Calculations on KScSeTe [R3m] with PET-OMAD-S+D3(BJ) (machine-learned potential) yield an elastic stiffness constant C44 of 31.71 GPa, a Poisson's ratio (Voigt–Reuss–Hill average) of 0.245, a longitudinal sound velocity vl (polycrystalline) of 4.133 km s⁻¹, a transverse acoustic velocity vT in polycrystalline form of 2.402 km s⁻¹ and a θD from elastic constants of 265.7 K.